Computed values

r²SCAN+rVV10 predicts that the (10-10) surface of trigonal LaScNi2Ga2 intermetallic (space group P-3m1) (film thickness 11.0 Å) has a surface energy of 1.92 J/m².
DFT (r2SCAN) predicts that the (10-10) surface of hexagonal titanium cobalt sulfide (Ti6CoS2) (space group P-62m) (film thickness 5.8 Å) has a surface energy of 1.59 J/m².
HSEsol predicts that the (110) surface of tetragonal Sr2CaMg3 intermetallic (space group P4/mmm) (film thickness 11.5 Å) (remark: doubtful: it includes the strain energy of another functional's geometry) has a surface energy of 0.54 J/m².
DFT (r2SCAN) predicts that the (100) surface of Al3PAs2 (space group C2) (11.9 Å film) has a surface energy of 0.94 J/m².
HSE12s predicts that the (110) surface of tetragonal Zr4CoGa intermetallic (space group P4/mcc) (film thickness 9.2 Å) (remark: doubtful: it includes the strain energy of another functional's geometry) has a surface energy of 1.72 J/m².
HSE12 gives the (10-10) surface of Sc3Rh4Cu (space group R-3m) (3.8 Å film) (remark: doubtful: it includes the strain energy of another functional's geometry) a surface energy of 2.00 J/m².
r²SCAN+rVV10 gives the (110) surface of tetragonal MnAgZn intermetallic (space group P4/nmm) (film thickness 3.9 Å) a surface energy of 1.85 J/m².
PET-OMat-S+D3(BJ) (machine-learned potential) predicts that the (100) surface of monoclinic Cs2CdAsH (space group P2_1/m) (film thickness 14.5 Å) has a surface energy of 0.16 J/m².
DFT-LDA predicts that the (11-20) surface of CdZn4S2Se3 (space group R3m) (4.0 Å film) (remark: doubtful: it includes the strain energy of another functional's geometry) has a surface energy of 0.43 J/m².
PET-OMat-S (machine-learned potential) predicts that the (101) surface of Hf4FeSi (space group P4/mcc) (4.1 Å film) has a surface energy of 1.81 J/m².
hybrid DFT (HSE06) gives the (11-20) surface of trigonal magnesium cadmium mercury telluride (Mg2CdHgTe4) (space group P3m1) (film thickness 6.9 Å) a surface energy of 0.25 J/m².
DFT (r2SCAN) predicts that the (110) surface of B2 HfRu (film thickness 9.1 Å) has a surface energy of 2.57 J/m².
r²SCAN+SOC gives the (100) surface of monoclinic Y5CS5 (space group C2/m) (film thickness 11.5 Å) a surface energy of 1.38 J/m².
HSEsol predicts that the (100) surface of tetragonal strontium titanium nickel arsenide (SrTiNiAs2) (space group I-4m2) (film thickness 5.9 Å) (remark: doubtful: it includes the strain energy of another functional's geometry) has a surface energy of 1.36 J/m².
DFT (r2SCAN) predicts that the (100) surface of orthorhombic lutetium vanadium oxide (LuVO3) (space group Pnma) (film thickness 8.3 Å) has a surface energy of 1.59 J/m².
PET-OMat-S (machine-learned potential) predicts that the (101) surface of BaRhB (space group P4/nmm) (10.8 Å film) has a surface energy of 0.66 J/m².
DFT-LDA predicts that the (111) surface of cubic Ti6CSb2 (space group Fm-3m) (film thickness 19.1 Å) (remark: doubtful: it includes the strain energy of another functional's geometry) has a surface energy of 1.69 J/m².
PET-MAD-S 1.6 (machine-learned potential) gives the (11-20) surface of MgPb3S2Se2 (space group R3m) (8.2 Å film) a surface energy of 0.29 J/m².
hybrid DFT (HSE06) gives the (10-10) surface of hexagonal CePtIn intermetallic (space group P-62m) (film thickness 13.0 Å) (remark: doubtful: it includes the strain energy of another functional's geometry) a surface energy of 1.43 J/m².
HSE03 gives the (100) surface of tetragonal hafnium titanium chromium nitride (Hf2TiCrN4) (space group I-4m2) (film thickness 8.8 Å) (remark: doubtful: it includes the strain energy of another functional's geometry) a surface energy of 1.09 J/m².
DFT (r2SCAN) gives the (0001) surface of trigonal Ca2Pd6Sn intermetallic (space group P-3m1) (film thickness 6.0 Å) a surface energy of 0.97 J/m².
PET-OMat-S (machine-learned potential) predicts that the (110) surface of NbAu2Ag (space group P4/mmm) (6.1 Å film) has a surface energy of 1.30 J/m².
vdW-DF3-opt2 gives the (11-20) surface of delafossite ScCuO2 (space group R-3m) (film thickness 8.0 Å) (remark: doubtful: it includes the strain energy of another functional's geometry) a surface energy of 1.27 J/m².
r²SCAN+rVV10 gives the (110) surface of tetragonal Zr5Ru4Ni intermetallic (space group P4/mmm) (film thickness 9.1 Å) (remark: doubtful: it includes the strain energy of another functional's geometry) a surface energy of 2.32 J/m².